| formula | system | functional | remark | result |
|---|---|---|---|---|
| H-capped Si(111) (one H per top Si) after extra H uptake of 1.7 per nm² | recoil ejection of H from the surface, kick along the outward normal to the H atom, which has 1 H-Si bond to the surface and is outermost, 1.15 nm² cell at 0 K | r²SCAN+rVV10 on r²SCAN geometries | the same calculation in r2SCAN missed its lab check on differences between elements' cohesive energies | rigid dissociation energy for loss of neutral H (no atoms relaxed) 3.46 eV |
| Ge(100)-(2×1), with one Cl on each dimer atom | recoil ejection of Cl from the surface, kick 25° from the outward normal at a random open azimuth to the Cl atom, which has 1 Cl-Ge bond to the surface and is outermost, 1.28 nm² cell at 0 K | HSE06 on r²SCAN geometries | the same calculation in r2SCAN missed its lab check on differences between elements' cohesive energies | rigid dissociation energy for loss of neutral Cl (no atoms relaxed) 3.50 eV |
| initially bare Mo(110), then modified (added H: 21.5 per nm²) | recoil ejection of Mo from the surface, kick along the outward normal to the Mo atom, which has 10 Mo-Mo and 4 Mo-H bonds to the surface and lies 1.17 Å below the highest atom, 0.84 nm² cell at 0 K | r²SCAN+rVV10 on r²SCAN geometries | the same calculation in r2SCAN missed its lab check on differences between elements' cohesive energies | rigid dissociation energy for loss of neutral Mo (no atoms relaxed) 9.66 eV |
| pristine VN(100) | recoil ejection of V from the surface, kick along the outward normal to the V atom, which has 5 V-N bonds to the surface and lies 0.33 Å below the highest atom, 0.67 nm² cell at 0 K | PBEsol on r²SCAN geometries | not checked against measurements; the free atom's calculated spin isn't the real one's | rigid dissociation energy for loss of neutral V (no atoms relaxed) 9.32 eV |